Within rev-vdW-DF2//r2SCAN+rVV10, the reaction O-H* + Zr(NMe2)4 → O-Zr(NMe2)3* + HNMe2 (first ligand exchange) on hydroxylated monoclinic ZrO2(-111), with 4.5 bridging OH per nm² (1.33 nm² cell) (remark: r2SCAN+rVV10 missed its lab check on barriers; a higher saddle may lie on the way; a lower path may exist; the path ends above the lowest product, and the step's own rise may be far lower) is found to have a maximum uphill energy along the full pathway through desorption, from any state to any later one of 0.59 eV.
boundary diffusion of Co in hcp Ru along the (11-23)[1-100] symmetric tilt boundary was studied in r²SCAN (remark: this method missed its lab check), where its activation energy for diffusion along [1-100] (including any defect formation energy) equals 1.68 eV.
Within HSE06, a substitutional vanadium impurity at the Si site in beta-Si<sub>3</sub>N<sub>4</sub> (charge -2, spin 3/2, about Cs symmetry, nucleus: N with 2 Si at 1.66 Å and 1 V at 2.00 Å, 2.0 Å from the atom with the most spin) is found to have an isotropic ¹⁴N hfcc of -3.84 MHz, a ¹⁴N anisotropic hyperfine constant b (A∥ = a + 2b) of -0.06 MHz, an e²Qq/h (¹⁴N) of 1.39 MHz, a quadrupole asymmetry parameter of 0.77, a net unpaired spin inside the atomic Voronoi polyhedron of 0.054 electrons and an atomic s spin population ρ<sub>s</sub> (PAW sphere) of -0.004 electrons.
Within HSE06 on r2SCAN geometries, an In atom (bonded to 6 O; to 5 O without the defect; 2.80 Å from the defect) at interstitial H (charge -1; as a hydroxyl; nearest metals Ga at 2.5 Å, In at 2.7 Å, In at 2.8 Å, In at 3.0 Å and In at 3.1 Å) in amorphous In-Ga oxide (In:Ga = 2:1) (remark: such values missed their lab check, which had only other elements; a learned potential made the glass; it may ionize in a larger cell; metals trap two of the electrons, and in HSE06 such forms are almost never as stable as charge +1; includes a lasting rearrangement of the glass) is found to have a ¹¹⁵In C_Q of -209 MHz.
Within r²SCAN, an In atom (bonded to 5 O at 2.07 to 2.27 Å) in amorphous In-Ga-Zn oxide (In:Ga:Zn = 10:1:1) (defect-free, quenched sample 6) (remark: such values missed their lab check, which had only other elements; a learned potential made the glass; the sign means little, as η is near 1) is found to have a ¹¹⁵In C_Q of -87 MHz and a η (EFG) of 0.93.
one N<sub>2</sub> molecule on free-standing graphene with a hexavacancy formed by removing one six-membered ring was studied in rev-vdW-DF2 on r2SCAN+rVV10 geometries (remark: r2SCAN+rVV10 missed its lab check on the few such cases measured; a lower path may be missing; the gas bonds to the opening on its way, and may stay there; the molecule can also react with the sheet; partly strain, at r2SCAN+rVV10's lattice constant), where its transition-state energy E<sub>TS</sub> for crossing the membrane, relative to the free gas equals 0.26 eV and its translocation barrier measured from the physisorption minimum equals 0.37 eV.
Within PBEsol on r2SCAN geometries, Nb diffusion by exchange with a vacancy in TiSi<sub>2</sub> (Cmcm) (on Ti's site, paired with a vacancy of Ti, axes a < c < b, rich limits set by the pure elements or spontaneous vacancies, ignoring other compounds) (remark: the same calculation in r2SCAN missed its lab check; an upper bound; diffusion in real samples may be far faster) is found to have a diffusion activation energy at the equilibrium vacancy concentration under Ti-rich conditions of 8.49 eV and a diffusion activation energy at the equilibrium vacancy concentration under Si-rich conditions of 6.48 eV.
A S substitutional complexed with a Ni interstitial (S<sub>Si</sub>–Ni<sub>i</sub>) in c-Si (charge +1, spin 1/2, about C1 symmetry, nucleus: Si with 4 Si at 2.35 to 2.37 Å, 4.79 Å from the atom with the most spin) was studied in HSE06 (remark: the isotropic part lacks core polarization), where its weakest principal silicon-29 hyperfine coupling equals -29.3 MHz, its ²⁹Si hyperfine parameter A<sub>2</sub> (principal values ordered by magnitude) equals -29.5 MHz and its ²⁹Si A-tensor eigenvalue of greatest magnitude equals -36.9 MHz.
Within HSE06 on r2SCAN geometries, an O atom (bonded to 1 In, 1 Ga and 1 Zn; 1.80 Å from the defect) at interstitial H (charge -1; as a hydroxyl; nearest metals Zn at 2.4 Å, In at 2.5 Å, Zn at 2.6 Å, Zn at 3.0 Å and In at 3.0 Å) in amorphous 2:1:2 indium-gallium-zinc oxide (remark: such values missed their lab check; a learned potential made the glass; it may ionize in a larger cell; metals trap two of the electrons, and in HSE06 such forms are almost never as stable as charge +1; includes a lasting rearrangement of the glass) is found to have a NQCC C_Q for ¹⁷O of 3.98 MHz.
Within r2SCAN-D4/SMD//B3LYP-D4, the aqueous oxidation of the Ge-Ge bond of Ge(OGeH3)(GeH3)2-GeH3 (a cluster model of germanium under its native oxide) by peracetic acid (3 further explicit waters, etchant at 1 mol/L, multistep oxidation) (remark: this method missed its lab check) is found to have a free energy of the pre-reaction complex with respect to the isolated reactants at 25 °C of 16.8 kJ/mol, a G(TS1) − G(separated reactants) for Ge–O formation at 25 °C of 83.7 kJ/mol, a ΔG<sub>IM</sub> relative to the sum of the isolated reactants (adduct intermediate, T = 25 °C) of 26.7 kJ/mol, a Gibbs free energy of TS2 (Ge–O formation, Ge–Ge and O–O cleavage, H transfer) relative to the separated reactants at 25 °C of 59.1 kJ/mol and a ΔG<sub>PC</sub> relative to isolated reactants (T = 25 °C) of -345.2 kJ/mol.
An O atom (bonded to 2 In and 2 Zn; 2.88 Å from the defect) at an O vacancy (charge 0; the missing O was bonded to 2 In and 2 Zn; nearest metals In at 1.7 Å, Zn at 2.1 Å, Zn at 2.4 Å, In at 2.6 Å and Zn at 3.2 Å) in amorphous In-Zn oxide (In:Zn = 1:2) was studied in LAK on r2SCAN geometries (remark: such values missed their lab check; a learned potential made the glass; it may ionize in a larger cell), where its NQCC C_Q for ¹⁷O equals 0.69 MHz.
Within LAK on r2SCAN geometries, an O atom (bonded to 3 In; 3.80 Å from the defect) at an O vacancy (charge 0; the missing O was bonded to 4 In; nearest metals In at 1.8 Å, In at 2.0 Å, In at 2.4 Å, In at 2.7 Å and In at 3.6 Å) in amorphous 4:1:1 indium-gallium-zinc oxide (remark: such values missed their lab check; a learned potential made the glass; it may ionize in a larger cell) is found to have a NQCC C_Q for ¹⁷O of 5.38 MHz.